1. In<sub>2</sub>Pd<sub>2</sub>O<sub>7</sub> pyrochlore: r2SCAN enthalpy of formation -1.18 eV per atom
2. CdLi<sub>2</sub>SiO<sub>4</sub> (Pmn2<sub>1</sub>): r2SCAN enthalpy of formation -2.39 eV per atom
3. Ta<sub>4</sub>RuS<sub>8</sub> (P6<sub>3</sub>/mmc): r2SCAN enthalpy of formation -1.18 eV per atom
4. Hf<sub>2</sub>N<sub>2</sub>Se (P6<sub>3</sub>/mmc): r2SCAN enthalpy of formation -1.90 eV per atom
5. SnK<sub>2</sub>O<sub>3</sub> (Pnma): r2SCAN enthalpy of formation -1.78 eV per atom
6. monoclinic RuP<sub>4</sub>: r2SCAN enthalpy of formation -0.51 eV per atom
7. spinel Sc<sub>2</sub>ZnSe<sub>4</sub>: r2SCAN enthalpy of formation -1.64 eV per atom
8. Bi<sub>2</sub>OS<sub>2</sub> (Cmc2<sub>1</sub>): r2SCAN enthalpy of formation -0.71 eV per atom
9. ZnRh<sub>2</sub>YCa (Imm2): r2SCAN enthalpy of formation -0.66 eV per atom
10. Sm3FeO6 (Cmc21): r2SCAN+U enthalpy of formation -3.32 eV per atom
11. MgO (P63/mmc): r2SCAN enthalpy of formation -2.93 eV per atom; vs measured: MgO (rock salt, Fm-3m): formation enthalpy = -143.9 kcal/mol
12. AlAgTeS (Cc): r2SCAN+rVV10 enthalpy of formation -0.62 eV per atom
13. Ni<sub>4</sub>ZnO<sub>5</sub> (Immm): r2SCAN+U enthalpy of formation -1.30 eV per atom
14. NbSnF<sub>7</sub> (P2<sub>1</sub>/m): r2SCAN+rVV10 enthalpy of formation -3.09 eV per atom
15. ErCrTeO6 (P-31c): r2SCAN+U enthalpy of formation -2.43 eV per atom
16. ZnInAlSe4 (I-4): r2SCAN+rVV10 enthalpy of formation -0.86 eV per atom
17. Ca<sub>3</sub>SiO<sub>4</sub>Br<sub>2</sub> (P-1): r2SCAN enthalpy of formation -3.02 eV per atom
18. SnHgAg<sub>2</sub>Se<sub>2</sub>S<sub>2</sub> (C2): r2SCAN+rVV10 enthalpy of formation -0.28 eV per atom
19. Zn<sub>2</sub>Sr<sub>2</sub>Sb<sub>2</sub>O (P6<sub>3</sub>/mmc): r2SCAN enthalpy of formation -1.31 eV per atom
20. TaMnO<sub>4</sub> (P-1): r2SCAN+U enthalpy of formation -2.71 eV per atom
21. Ti<sub>3</sub>Cr<sub>2</sub>Ca<sub>3</sub>O<sub>12</sub> (Ia-3d): r2SCAN+U enthalpy of formation -3.16 eV per atom
22. melilite CoSr<sub>2</sub>Si<sub>2</sub>O<sub>7</sub>: r2SCAN+U enthalpy of formation -3.02 eV per atom
23. SnRbIO<sub>6</sub> (P6<sub>3</sub>22): r2SCAN enthalpy of formation -1.15 eV per atom
24. Mo<sub>3</sub>BaSe<sub>3</sub> (P6<sub>3</sub>/m): r2SCAN enthalpy of formation -0.98 eV per atom